Computed values

Formula; Symmetry; System; Method; Remark; Result
sodium bifluoride; Pnnm; (0 0 1) face, 10.3 Å film; DFT-LDA; -; CBM depth below vacuum 1.94 eV
Ni5As2; Ibam; (1 1 0) face, 10.3 Å film; r2SCAN+rVV10; -; electron work function 4.66 eV
V3Te2; I4/mmm; -; r2SCAN meta-GGA; -; near-Fermi-level density of states (DOS, window half-width ≈ 0.4 eV) 0.668 states/eV per atom
CrLiBr4; P2/m; nanosheet, 1 layer; TASK; -; magnetization M 0.50 Bohr magnetons per atom
SmOF; R-3m; (0001) surface, 12.8 Å film; r2SCAN meta-GGA; doubtful: the cells may be in different spin or electronic states, so their differences needn't come from the stated change; specific surface energy 0.81 J/m2
A15 Nb3Te; -; Mg dopant on a Nb site (Mg_Nb), 1 in 24; optB88-vdW; doubtful: it includes the strain energy of another functional's geometry; substitutional energy 1.54 eV
AlY3O6; R-3; neutral Li in an interstitial position (Li_i), 40-atom cell; r2SCAN+D3(BJ); doubtful; "total spin moment per cell 0.407 μ_B; maximum local spin moment 0.011 μ_B"
B2 TlLi; -; (1 1 0) face, 21.7 Å film; rev-vdW-DF2; doubtful: it includes the strain energy of another functional's geometry; specific surface energy 0.54 J/m2